We ran r²SCAN on KNaLaNbO5 in P4/nmm and found that its rms displacement of K along c at 298 K is 0.214 angstrom, its u_rms,⊥c(K, 298 K) is 0.134 angstrom, its rms displacement of Na along c at 298 K is 0.093 angstrom, its u_rms,⊥c(Na, 298 K) is 0.098 angstrom, its rms displacement of La along c at 298 K is 0.085 angstrom and its u_rms,⊥c(La, 298 K) is 0.070 angstrom.
When PtInF6 in P-1 is calculated with r²SCAN, the rms displacement of F along the a axis at 298 K is 0.125 angstrom, the √⟨u_b²⟩ of F at 298 K is 0.133 angstrom and the rms displacement of F along c at 298 K is 0.145 angstrom.
We ran r²SCAN on SmRuSi in P4/nmm and found that its rms displacement of Sm along c at 298 K is 0.084 angstrom, its u_rms,⊥c(Sm, 298 K) is 0.088 angstrom, its rms displacement of Ru along c at 298 K is 0.097 angstrom, its u_rms,⊥c(Ru, 298 K) is 0.060 angstrom, its rms displacement of Si along c at 298 K is 0.093 angstrom and its u_rms,⊥c(Si, 298 K) is 0.075 angstrom.
We ran r²SCAN on CuV(PO4)2 in P21/m and found that its rms displacement of P along the a axis at 298 K is 0.079 angstrom, its √⟨u_b²⟩ of P at 298 K is 0.068 angstrom, its rms displacement of P along c at 298 K is 0.066 angstrom, its rms displacement of O along the a axis at 298 K is 0.092 angstrom, its √⟨u_b²⟩ of O at 298 K is 0.090 angstrom and its rms displacement of O along c at 298 K is 0.087 angstrom.
We ran r2SCAN+U on BaSn2VF8 in P-1 and found that its rms displacement of V along the a axis at 298 K is 0.107 angstrom, its √⟨u_b²⟩ of V at 298 K is 0.098 angstrom, its rms displacement of V along c at 298 K is 0.094 angstrom, its rms displacement of F along the a axis at 298 K is 0.156 angstrom, its √⟨u_b²⟩ of F at 298 K is 0.130 angstrom and its rms displacement of F along c at 298 K is 0.133 angstrom.
We ran r²SCAN on BaMg3(CO3)4 in R32 and found that its rms displacement of Ba along c at 298 K is 0.099 angstrom, its u_rms,⊥c(Ba, 298 K) is 0.092 angstrom, its rms displacement of Mg along c at 298 K is 0.089 angstrom, its u_rms,⊥c(Mg, 298 K) is 0.081 angstrom, its rms displacement of C along c at 298 K is 0.088 angstrom and its u_rms,⊥c(C, 298 K) is 0.076 angstrom.
We ran r²SCAN on Sr3MgPdO6 in R-3c and found that its rms displacement of O along c at 298 K is 0.079 angstrom and its u_rms,⊥c(O, 298 K) is 0.083 angstrom.
When Mn3In2Cl8 in C2/m is calculated with r2SCAN+U+rVV10, the rms displacement of Cl along the a axis at 298 K is 0.185 angstrom, the √⟨u_b²⟩ of Cl at 298 K is 0.156 angstrom and the rms displacement of Cl along c at 298 K is 0.157 angstrom.
When BaCuSF in P4/nmm is calculated with r²SCAN, the rms displacement of F along c at 298 K is 0.112 angstrom and the u_rms,⊥c(F, 298 K) is 0.103 angstrom.
We ran r2SCAN+rVV10 on Y2Ag2Te3Se in Cm and found that its rms displacement of Te along the a axis at 298 K is 0.116 angstrom, its √⟨u_b²⟩ of Te at 298 K is 0.105 angstrom, its rms displacement of Te along c at 298 K is 0.110 angstrom, its rms displacement of Se along the a axis at 298 K is 0.094 angstrom, its √⟨u_b²⟩ of Se at 298 K is 0.130 angstrom and its rms displacement of Se along c at 298 K is 0.108 angstrom.
When CuFeAlO4 in P21 is calculated with r2SCAN+U, the rms displacement of Cu along the a axis at 298 K is 0.067 angstrom, the √⟨u_b²⟩ of Cu at 298 K is 0.079 angstrom, the rms displacement of Cu along c at 298 K is 0.068 angstrom, the rms displacement of Fe along the a axis at 298 K is 0.063 angstrom, the √⟨u_b²⟩ of Fe at 298 K is 0.071 angstrom and the rms displacement of Fe along c at 298 K is 0.066 angstrom.
When Cs4Ni3F10 in Cmce is calculated with r2SCAN+U, the rms displacement of F along the a axis at 298 K is 0.126 angstrom, the √⟨u_b²⟩ of F at 298 K is 0.125 angstrom and the rms displacement of F along c at 298 K is 0.134 angstrom.
When CaF2 in P42/mnm is calculated with r²SCAN, the rms displacement of Ca along c at 298 K is 0.084 angstrom, the u_rms,⊥c(Ca, 298 K) is 0.110 angstrom, the rms displacement of F along c at 298 K is 0.109 angstrom and the u_rms,⊥c(F, 298 K) is 0.149 angstrom.
We ran r2SCAN+rVV10 on KMgSb in P4/nmm and found that its rms displacement of K along c at 298 K is 0.143 angstrom, its u_rms,⊥c(K, 298 K) is 0.146 angstrom, its rms displacement of Mg along c at 298 K is 0.124 angstrom, its u_rms,⊥c(Mg, 298 K) is 0.111 angstrom, its rms displacement of Sb along c at 298 K is 0.113 angstrom and its u_rms,⊥c(Sb, 298 K) is 0.104 angstrom.
We ran r²SCAN on Hf7ZrO16 in P1 and found that its rms displacement of O along the a axis at 298 K is 0.069 angstrom, its √⟨u_b²⟩ of O at 298 K is 0.069 angstrom and its rms displacement of O along c at 298 K is 0.067 angstrom.
When MnPF in P-1 is calculated with r²SCAN, the rms displacement of Mn along the a axis at 298 K is 0.097 angstrom, the √⟨u_b²⟩ of Mn at 298 K is 0.117 angstrom, the rms displacement of Mn along c at 298 K is 0.112 angstrom, the rms displacement of P along the a axis at 298 K is 0.100 angstrom, the √⟨u_b²⟩ of P at 298 K is 0.100 angstrom and the rms displacement of P along c at 298 K is 0.115 angstrom.
When GeV2O4F2 in Pnma is calculated with r2SCAN+U, the rms displacement of O along the a axis at 298 K is 0.076 angstrom, the √⟨u_b²⟩ of O at 298 K is 0.072 angstrom, the rms displacement of O along c at 298 K is 0.081 angstrom, the rms displacement of F along the a axis at 298 K is 0.106 angstrom, the √⟨u_b²⟩ of F at 298 K is 0.095 angstrom and the rms displacement of F along c at 298 K is 0.097 angstrom.
We ran r²SCAN on Ba3ZnIr2O9 in P63/mmc and found that its rms displacement of O along c at 298 K is 0.094 angstrom and its u_rms,⊥c(O, 298 K) is 0.094 angstrom.
We ran r²SCAN on Zn2SnSiAs4 in I-42m and found that its rms displacement of Zn along c at 298 K is 0.106 angstrom, its u_rms,⊥c(Zn, 298 K) is 0.105 angstrom, its rms displacement of Sn along c at 298 K is 0.097 angstrom, its u_rms,⊥c(Sn, 298 K) is 0.090 angstrom, its rms displacement of Si along c at 298 K is 0.086 angstrom and its u_rms,⊥c(Si, 298 K) is 0.086 angstrom.
We ran r2SCAN+U on Na2Ti3Cl8 in C2/m and found that its rms displacement of Cl along the a axis at 298 K is 0.135 angstrom, its √⟨u_b²⟩ of Cl at 298 K is 0.138 angstrom and its rms displacement of Cl along c at 298 K is 0.136 angstrom.
When EuCu2Ge2 in I4/mmm is calculated with r²SCAN, the rms displacement of Eu along c at 298 K is 0.091 angstrom, the u_rms,⊥c(Eu, 298 K) is 0.076 angstrom, the rms displacement of Cu along c at 298 K is 0.090 angstrom, the u_rms,⊥c(Cu, 298 K) is 0.109 angstrom, the rms displacement of Ge along c at 298 K is 0.087 angstrom and the u_rms,⊥c(Ge, 298 K) is 0.088 angstrom.
When Ca5V3O13 in P63/m is calculated with r²SCAN, the rms displacement of Ca along c at 298 K is 0.083 angstrom, the u_rms,⊥c(Ca, 298 K) is 0.109 angstrom, the rms displacement of V along c at 298 K is 0.081 angstrom, the u_rms,⊥c(V, 298 K) is 0.085 angstrom, the rms displacement of O along c at 298 K is 0.117 angstrom and the u_rms,⊥c(O, 298 K) is 0.125 angstrom.
When Ag2MnSnTe4 in I-42m is calculated with r2SCAN+rVV10, the rms displacement of Ag along c at 298 K is 0.197 angstrom, the u_rms,⊥c(Ag, 298 K) is 0.193 angstrom, the rms displacement of Mn along c at 298 K is 0.161 angstrom, the u_rms,⊥c(Mn, 298 K) is 0.143 angstrom, the rms displacement of Sn along c at 298 K is 0.127 angstrom and the u_rms,⊥c(Sn, 298 K) is 0.128 angstrom.
We ran r²SCAN on TmRuSi in Pnma and found that its rms displacement of Si along the a axis at 298 K is 0.069 angstrom, its √⟨u_b²⟩ of Si at 298 K is 0.069 angstrom and its rms displacement of Si along c at 298 K is 0.082 angstrom.
We ran r²SCAN on W5Si3 in I4/mcm and found that its rms displacement of W along c at 298 K is 0.056 angstrom, its u_rms,⊥c(W, 298 K) is 0.053 angstrom, its rms displacement of Si along c at 298 K is 0.076 angstrom and its u_rms,⊥c(Si, 298 K) is 0.057 angstrom.
When Y3VO6 in R-3 is calculated with r2SCAN+U, the rms displacement of Y along c at 298 K is 0.070 angstrom, the u_rms,⊥c(Y, 298 K) is 0.063 angstrom, the rms displacement of V along c at 298 K is 0.067 angstrom, the u_rms,⊥c(V, 298 K) is 0.061 angstrom, the rms displacement of O along c at 298 K is 0.083 angstrom and the u_rms,⊥c(O, 298 K) is 0.078 angstrom.
We ran r2SCAN+rVV10 on Ca4BiSbO in I4mm and found that its rms displacement of Ca along c at 298 K is 0.109 angstrom, its u_rms,⊥c(Ca, 298 K) is 0.097 angstrom, its rms displacement of Bi along c at 298 K is 0.085 angstrom, its u_rms,⊥c(Bi, 298 K) is 0.094 angstrom, its rms displacement of Sb along c at 298 K is 0.089 angstrom and its u_rms,⊥c(Sb, 298 K) is 0.092 angstrom.
When Sr2Ca2Sb2O in I4/mmm is calculated with r2SCAN+rVV10, the rms displacement of O along c at 298 K is 0.129 angstrom and the u_rms,⊥c(O, 298 K) is 0.084 angstrom.
When ZnAlF5·2H2O in Imma is calculated with r²SCAN, the rms displacement of F along the a axis at 298 K is 0.095 angstrom, the √⟨u_b²⟩ of F at 298 K is 0.112 angstrom and the rms displacement of F along c at 298 K is 0.117 angstrom.
When OsTe2 in Pnnm is calculated with r²SCAN, the rms displacement of Os along the a axis at 298 K is 0.054 angstrom, the √⟨u_b²⟩ of Os at 298 K is 0.051 angstrom, the rms displacement of Os along c at 298 K is 0.054 angstrom, the rms displacement of Te along the a axis at 298 K is 0.060 angstrom, the √⟨u_b²⟩ of Te at 298 K is 0.057 angstrom and the rms displacement of Te along c at 298 K is 0.059 angstrom.
When Y2AlVO6 in P21/c is calculated with r2SCAN+U, the rms displacement of Y along the a axis at 298 K is 0.066 angstrom, the √⟨u_b²⟩ of Y at 298 K is 0.061 angstrom, the rms displacement of Y along c at 298 K is 0.064 angstrom, the rms displacement of Al along the a axis at 298 K is 0.060 angstrom, the √⟨u_b²⟩ of Al at 298 K is 0.058 angstrom and the rms displacement of Al along c at 298 K is 0.056 angstrom.
We ran r²SCAN on LaPtGe in I41md and found that its rms displacement of La along c at 298 K is 0.097 angstrom, its u_rms,⊥c(La, 298 K) is 0.096 angstrom, its rms displacement of Pt along c at 298 K is 0.091 angstrom, its u_rms,⊥c(Pt, 298 K) is 0.095 angstrom, its rms displacement of Ge along c at 298 K is 0.086 angstrom and its u_rms,⊥c(Ge, 298 K) is 0.106 angstrom.